Computed values

## Hg2Zn5S7 (space group I-4m2, #119), -2% isotropic strain within the (001) plane
DFT-HSE06 results
length of lattice vector a: 3.838 Å
lattice constant c: 40.29 Å
mass density: 5.330 g/cm³
mean NN distance: 2.386 Å
minimum distance from S to its nearest neighbors: 2.342 Å
longest S–X distance (X = first-shell neighbor): 2.535 Å